niobium monoarsenide [I4₁md], isolated [110] nanowire with a diameter of 0.8 nm, made, periodic Nb₇As₇ cell of 14 atoms, current parallel to the wire, at 300 K
functional: RPBE on rescaled r²SCAN geometries
remark: not checked against measurements; partly reconstructed from the ideal cut
ballistic electrical conductance for a chemical potential shift of -0.2 eV: 2.84 G₀
ballistic electrical conductance for a chemical potential shift of -0.1 eV: 2.80 G₀
ballistic electrical conductance for a chemical potential shift of +0.1 eV: 2.96 G₀
ballistic electrical conductance for a chemical potential shift of +0.2 eV: 3.26 G₀

Mo [Im-3m], free-standing 0.47 nm diameter [111] nanowire, 3 atoms per repeat, 300 K, current along the wire
functional: PBEsol on rescaled r²SCAN geometries
remark: not checked against measurements; the relaxation wasn't fully converged; functionals differ widely on its moments
ballistic electrical conductance for a chemical potential shift of -0.2 eV: 6.03 G₀
ballistic electrical conductance for a chemical potential shift of -0.1 eV: 6.60 G₀
ballistic electrical conductance for a chemical potential shift of +0.1 eV: 6.98 G₀
ballistic electrical conductance for a chemical potential shift of +0.2 eV: 6.70 G₀

cobalt disilicide [Fm-3m], isolated [100] nanowire with a diameter of 0.6 nm, made, periodic Co₄Si₈ cell of 12 atoms, current parallel to the wire, at 300 K
functional: r2SCAN
remark: not checked against measurements; partly reconstructed from the ideal cut; magnetic here, unlike the bulk, perhaps spuriously
ballistic electrical conductance for a chemical potential shift of -0.2 eV: 1.23 G₀
ballistic electrical conductance for a chemical potential shift of -0.1 eV: 0.518 G₀
ballistic electrical conductance for a chemical potential shift of +0.1 eV: 0.526 G₀
ballistic electrical conductance for a chemical potential shift of +0.2 eV: 0.959 G₀

Al1 Pt1 [P2₁3], isolated [100] nanowire with a diameter of 0.95 nm, made, periodic Al₁₂Pt₁₂ cell of 24 atoms, current parallel to the wire, at 300 K
functional: PBEsol + non-self-consistent spin-orbit coupling on rescaled r²SCAN geometries
remark: not checked against measurements; very sensitive to the Fermi level
ballistic electrical conductance for a chemical potential shift of -0.2 eV: 3.30 G₀
ballistic electrical conductance for a chemical potential shift of -0.1 eV: 2.07 G₀
ballistic electrical conductance for a chemical potential shift of +0.1 eV: 4.08 G₀
ballistic electrical conductance for a chemical potential shift of +0.2 eV: 3.04 G₀

CoAl [Pm-3m], free-standing 1.06 nm diameter [111] nanowire, 38 atoms per repeat, as Al19Co19, 300 K, current along the wire
functional: RPBE on rescaled PBEsol geometries
remark: not checked against measurements
ballistic Landauer conductance: 6.79 G₀
G_ballistic/A: 0.582 ×10¹⁵ S/m²
ratio of ballistic conductance per cross-sectional area to that of the bulk: 1.38
σ/σ_bulk (same constant τ): 0.767
percentage of ballistic conductance carried by majority-spin electrons: 34 %

Au [Fm-3m], free-standing 0.99 nm diameter [111] nanowire, 31 atoms per repeat, 300 K, current along the wire
functional: r2SCAN
remark: not checked against measurements
ballistic electrical conductance for a chemical potential shift of -0.2 eV: 3.85 G₀
ballistic electrical conductance for a chemical potential shift of -0.1 eV: 6.99 G₀
ballistic electrical conductance for a chemical potential shift of +0.1 eV: 6.69 G₀
ballistic electrical conductance for a chemical potential shift of +0.2 eV: 6.00 G₀

Al1 Ir1 [Pm-3m], isolated [110] nanowire with a diameter of 1.84 nm, made, periodic Al₄₂Ir₄₂ cell of 84 atoms, current parallel to the wire, at 300 K
functional: PBEsol on rescaled r²SCAN geometries
remark: not checked against measurements; the k-mesh may miscount a channel
ballistic electrical conductance for a chemical potential shift of -0.2 eV: 12.1 G₀
ballistic electrical conductance for a chemical potential shift of -0.1 eV: 12.2 G₀
ballistic electrical conductance for a chemical potential shift of +0.1 eV: 12.5 G₀
ballistic electrical conductance for a chemical potential shift of +0.2 eV: 12.9 G₀

TaP [I41md], free-standing 0.78 nm diameter [100] nanowire, 10 atoms per repeat, as Ta5P5, 300 K, current along the wire
functional: r2SCAN
remark: not checked against measurements; very sensitive to the Fermi level
ballistic electrical conductance for a chemical potential shift of -0.2 eV: 4.19 G₀
ballistic electrical conductance for a chemical potential shift of -0.1 eV: 2.17 G₀
ballistic electrical conductance for a chemical potential shift of +0.1 eV: 3.88 G₀
ballistic electrical conductance for a chemical potential shift of +0.2 eV: 4.00 G₀

tantalum monoarsenide [I4₁md], isolated [100] nanowire with a diameter of 1.64 nm, made, periodic Ta₂₁As₂₁ cell of 42 atoms, current parallel to the wire, at 300 K
functional: RPBE on rescaled r²SCAN geometries
remark: not checked against measurements; partly reconstructed from the ideal cut; functionals differ widely on its moments; its moments gain little, and may vanish with more k-points; the k-mesh may miscount a channel
ballistic electrical conductance for a chemical potential shift of -0.2 eV: 4.41 G₀
ballistic electrical conductance for a chemical potential shift of -0.1 eV: 4.19 G₀
ballistic electrical conductance for a chemical potential shift of +0.1 eV: 4.53 G₀
ballistic electrical conductance for a chemical potential shift of +0.2 eV: 4.46 G₀

copper dialuminide [I4/mcm], isolated [001] nanowire with a diameter of 1.35 nm, made, periodic Al₃₂Cu₁₆ cell of 48 atoms, current parallel to the wire, at 300 K
functional: r2SCAN
remark: not checked against measurements; partly reconstructed from the ideal cut
ballistic Landauer conductance: 7.29 G₀
G_ballistic/A: 0.393 ×10¹⁵ S/m²
ratio of ballistic conductance per cross-sectional area to that of the bulk: 0.352
σ/σ_bulk (same constant τ): 0.171

titanium disilicide [Fddd], isolated [100] nanowire with a diameter of 0.95 nm, made, a < b < c setting, 24 atoms per wire unit cell, composition Ti₈Si₁₆, T = 300 K, transport along the wire axis
functional: PBEsol on rescaled r²SCAN geometries
remark: not checked against measurements; partly reconstructed from the ideal cut; functionals differ widely on its moments; its moments gain little, and may vanish with more k-points
ballistic electrical conductance for a chemical potential shift of -0.2 eV: 2.12 G₀
ballistic electrical conductance for a chemical potential shift of -0.1 eV: 2.07 G₀
ballistic electrical conductance for a chemical potential shift of +0.1 eV: 2.64 G₀
ballistic electrical conductance for a chemical potential shift of +0.2 eV: 3.30 G₀

rhodium monosilicide [Pnma], isolated [010] nanowire with a diameter of 0.47 nm, made, periodic Rh₂Si₂ cell of 4 atoms, current parallel to the wire, at 300 K
functional: PBEsol on rescaled r²SCAN geometries
remark: not checked against measurements; very sensitive to the Fermi level
ballistic electrical conductance for a chemical potential shift of -0.2 eV: 1.00 G₀
ballistic electrical conductance for a chemical potential shift of -0.1 eV: 1.06 G₀
ballistic electrical conductance for a chemical potential shift of +0.1 eV: 3.50 G₀
ballistic electrical conductance for a chemical potential shift of +0.2 eV: 4.18 G₀

wolfram [Im-3m], isolated [111] nanowire with a diameter of 1.65 nm, made, 37 atoms/cell, 300 K, I ∥ wire axis
functional: r2SCAN
remark: not checked against measurements
ballistic electrical conductance for a chemical potential shift of -0.2 eV: 22.9 G₀
ballistic electrical conductance for a chemical potential shift of -0.1 eV: 25.8 G₀
ballistic electrical conductance for a chemical potential shift of +0.1 eV: 30.7 G₀
ballistic electrical conductance for a chemical potential shift of +0.2 eV: 31.9 G₀

MoSi2 [I4/mmm], free-standing 0.58 nm diameter [110] nanowire, 9 atoms per repeat, as Mo3Si6, 300 K, current along the wire
functional: r2SCAN
remark: not checked against measurements; partly reconstructed from the ideal cut; gapped, so only thermal carriers conduct and the value is very unsure
ballistic Landauer conductance: 0.0258 G₀
G_ballistic/A: 0.0075 ×10¹⁵ S/m²
ratio of ballistic conductance per cross-sectional area to that of the bulk: 0.0669
σ/σ_bulk (same constant τ): 0.0257

RuAl [Pm-3m], free-standing 1.2 nm diameter [110] nanowire, 36 atoms per repeat, as Al18Ru18, 300 K, current along the wire
functional: r2SCAN
remark: not checked against measurements; magnetic here, unlike the bulk, perhaps spuriously; functionals differ widely on its moments
ballistic electrical conductance for a chemical potential shift of -0.2 eV: 7.93 G₀
ballistic electrical conductance for a chemical potential shift of -0.1 eV: 6.74 G₀
ballistic electrical conductance for a chemical potential shift of +0.1 eV: 4.93 G₀
ballistic electrical conductance for a chemical potential shift of +0.2 eV: 6.08 G₀

nickel monosilicide [Pnma], isolated [001] nanowire with a diameter of 1.07 nm, made, periodic Ni₂₁Si₂₁ cell of 42 atoms, current parallel to the wire, at 300 K
functional: RPBE on rescaled r²SCAN geometries
remark: not checked against measurements; partly reconstructed from the ideal cut
ballistic electrical conductance for a chemical potential shift of -0.2 eV: 2.42 G₀
ballistic electrical conductance for a chemical potential shift of -0.1 eV: 2.78 G₀
ballistic electrical conductance for a chemical potential shift of +0.1 eV: 2.44 G₀
ballistic electrical conductance for a chemical potential shift of +0.2 eV: 2.80 G₀

iridium [Fm-3m], isolated [111] nanowire with a diameter of 0.57 nm, made, 12 atoms/cell, 300 K, I ∥ wire axis
functional: RPBE on rescaled r²SCAN geometries
remark: not checked against measurements; functionals differ widely on its moments; very sensitive to the Fermi level
ballistic electrical conductance for a chemical potential shift of -0.2 eV: 2.20 G₀
ballistic electrical conductance for a chemical potential shift of -0.1 eV: 1.51 G₀
ballistic electrical conductance for a chemical potential shift of +0.1 eV: 3.04 G₀
ballistic electrical conductance for a chemical potential shift of +0.2 eV: 3.88 G₀

scandium trialuminide [Pm-3m], isolated [100] nanowire with a diameter of 1.3 nm, made, periodic Al₂₄Sc₈ cell of 32 atoms, current parallel to the wire, at 300 K
functional: PBEsol on rescaled r²SCAN geometries
remark: not checked against measurements
ballistic Landauer conductance: 6.00 G₀
G_ballistic/A: 0.350 ×10¹⁵ S/m²
ratio of ballistic conductance per cross-sectional area to that of the bulk: 0.600
σ/σ_bulk (same constant τ): 0.286

aluminium [Fm-3m], isolated [111] nanowire with a diameter of 1.27 nm, made, 55 atoms/cell, 300 K, I ∥ wire axis
functional: RPBE on rescaled r²SCAN geometries
remark: not checked against measurements
ballistic Landauer conductance: 9.90 G₀
G_ballistic/A: 0.585 ×10¹⁵ S/m²
ratio of ballistic conductance per cross-sectional area to that of the bulk: 0.401
σ/σ_bulk (same constant τ): 0.267

niobium metal [Im-3m], isolated [111] nanowire with a diameter of 1.24 nm, made, 19 atoms/cell, 300 K, I ∥ wire axis
functional: r2SCAN
remark: not checked against measurements; magnetic here, unlike the bulk, perhaps spuriously; functionals differ widely on its moments
ballistic Landauer conductance: 14.8 G₀
G_ballistic/A: 0.948 ×10¹⁵ S/m²
ratio of ballistic conductance per cross-sectional area to that of the bulk: 0.513
σ/σ_bulk (same constant τ): 0.390
percentage of ballistic conductance carried by majority-spin electrons: 51 %

tantalum metal [Im-3m], isolated [110] nanowire with a diameter of 1.33 nm, made, 36 atoms/cell, 300 K, I ∥ wire axis
functional: r2SCAN
remark: not checked against measurements; magnetic here, unlike the bulk, perhaps spuriously; functionals differ widely on its moments; the k-mesh may miscount a channel
ballistic Landauer conductance: 10.1 G₀
G_ballistic/A: 0.559 ×10¹⁵ S/m²
ratio of ballistic conductance per cross-sectional area to that of the bulk: 0.329
σ/σ_bulk (same constant τ): 0.155
percentage of ballistic conductance carried by majority-spin electrons: 48 %

iridium monosilicide [Pnma], isolated [010] nanowire with a diameter of 0.58 nm, made, periodic Ir₃Si₃ cell of 6 atoms, current parallel to the wire, at 300 K
functional: RPBE on rescaled r²SCAN geometries
remark: not checked against measurements; its moments gain little, and may vanish with more k-points
ballistic electrical conductance for a chemical potential shift of -0.2 eV: 2.43 G₀
ballistic electrical conductance for a chemical potential shift of -0.1 eV: 2.38 G₀
ballistic electrical conductance for a chemical potential shift of +0.1 eV: 1.96 G₀
ballistic electrical conductance for a chemical potential shift of +0.2 eV: 2.29 G₀

MoP [P-6m2], free-standing 0.81 nm diameter [10-10] nanowire, 20 atoms per repeat, as Mo10P10, 300 K, current along the wire
functional: RPBE on rescaled r²SCAN geometries
remark: not checked against measurements; partly reconstructed from the ideal cut; gapped, so only thermal carriers conduct and the value is very unsure
ballistic Landauer conductance: 0.590 G₀
G_ballistic/A: 0.0878 ×10¹⁵ S/m²
ratio of ballistic conductance per cross-sectional area to that of the bulk: 0.147
σ/σ_bulk (same constant τ): 0.0268

TiN [Fm-3m], free-standing 1.21 nm diameter [110] nanowire, 36 atoms per repeat, as Ti18N18, 300 K, current along the wire
functional: RPBE on rescaled r²SCAN geometries
remark: not checked against measurements; very sensitive to the Fermi level
ballistic electrical conductance for a chemical potential shift of -0.2 eV: 4.67 G₀
ballistic electrical conductance for a chemical potential shift of -0.1 eV: 3.86 G₀
ballistic electrical conductance for a chemical potential shift of +0.1 eV: 5.06 G₀
ballistic electrical conductance for a chemical potential shift of +0.2 eV: 6.30 G₀